Computed values

Compound, Symmetry, System, Method, Remark, Result
tetragonal NiAuMg2, P4/mmm, -, GGA-PBEsol, -, density of states within about 0.4 eV of the Fermi energy 0.475 states/eV per atom
VWFe4Al2, P4/mmm, 1 + 1 superlattice, r²SCAN, -, total magnetic moment per atom 0.1 Bohr magnetons per atom
Mo2S3Se, P3m1, -, GFN1-xTB (tight binding), doubtful: it relaxed to a cell whose proportions differ from the given one's by over 8%, volume per atom 18 A^3/atom
hexagonal ordered Ti2PI0.5Br0.5, P-6m2, 1:1 superlattice, PET-OMat-S (machine-learned potential), -, formation enthalpy -0.8 eV per atom
tungsten disulphide, -, "two-dimensional structure, double layer, 180° relative rotation, S facing a hollow of the other layer", PET-OMAD-S+D3(BJ) (machine-learned potential), -, binding energy per unit area between the two layers 0.882 J/m^2
InGaS2, -, "sheet, two layers, parallel, S over a hollow", r2SCAN+D3(BJ), doubtful, E_vac − E_CBM 4.8 eV
trigonal NbWMo2C2Si2, P3m1, 2:2 superlattice, r²SCAN, -, density ρ 8.846 g/cm³; mean nearest-neighbour (NN) spacing 2.299 Å; length of lattice vector a 2.993 Å; c-axis length 26.56 Å; W–neighbour distance averaged over the 3 closest atoms 2.218 Å; Nb–neighbour distance averaged over the 3 closest atoms 2.269 Å
InGaSb2, P-4m2, 2 + 2 superlattice, GGA-PBE, -, incompressibility 40 GPa
tetragonal CoCu, P4/nmm, 2:2 superlattice, GGA-PBE, -, "ρ × λ (directional average) 6.897 10⁻¹⁶ Ω m²; bulk resistivity × MFP, basal plane 6.164 10⁻¹⁶ Ω m²; ρλ figure of merit for c-axis transport 9.052 10⁻¹⁶ Ω m²"
SbBiSeTe2, -, "two-dimensional structure, 2L, θ = 180°, Te atop Te", PBE+D3, -, ionization energy 5.1 eV
TiSSe, -, "two-dimensional structure, 2L, parallel, top-layer S over bottom-layer Se", LDA, -, density of states within about 0.2 eV of the Fermi energy 0.264 states/eV per atom
NbSSe, -, "two-dimensional structure, double layer, 180° relative rotation, Se facing a hollow of the other layer", GGA-PBE, doubtful, vacuum work function 5.8 eV
monoclinic Hf2ZrCBN, Pc, 2:2 superlattice, GGA-PBEsol, -, density of states within about 0.4 eV of the Fermi energy 0.208 states/eV per atom
orthorhombic ordered Hf0.5Ti0.5O2, Pmma, 2:2 superlattice, SevenNet-l3i5 (machine-learned potential), -, volume per atom 13 A^3/atom
zirconium monochloride, -, "two-dimensional structure, 2L, parallel, top-layer Cl over bottom-layer Zr", PBE+D2, doubtful, density of states within about 0.2 eV of the Fermi energy 0.243 states/eV per atom
monoclinic ordered Cd0.75Zn0.25S0.5Te0.25Se0.25, Pm, 1:1 superlattice, PET-MAD-S 1.6 (machine-learned potential), -, shear modulus (VRH average) 17.24 GPa; polycrystalline Young's modulus (Hill) 46.64 GPa; largest normal-mode wavenumber at the simulation cell's Brillouin-zone center 277.6 cm^-1; ν (Hill average) 0.352; polycrystalline longitudinal elastic wave velocity v_l 3.818 km s⁻¹; polycrystalline transverse sound velocity 1.822 km s⁻¹
cubic Li2AgBi, F-43m, -, r²SCAN, -, density of states within about 0.4 eV of the Fermi energy 0.050 states/eV per atom
orthorhombic Co3Ni, Imm2, -, LDA, -, calculated bandgap energy 0.0 eV
molybdenum diselenide, -, "two-dimensional structure, bilayer, 0° twist, Se atop Se", HSE06@PBE, -, calculated bandgap energy 1.8 eV
hexagonal ordered Ba0.5Sr0.5MnO3, P-6m2, 1:1 superlattice, r²SCAN, -, effective mass of electrons 0.95 m₀
trigonal Co2Zn2O2TeSe, P3m1, 1:1 superlattice, SevenNet-l3i5 (machine-learned potential), -, elastic tensor component C44 14.78 GPa
rhombohedral CsLuS2, R-3m, -, r²SCAN, -, volume per atom 28 A^3/atom
TiCo2Al, P4/mmm, -, LDA, -, calculated bandgap energy 0.0 eV
HfTiCN, Pm, 2 + 2 superlattice, WC, -, calculated bandgap energy 0.0 eV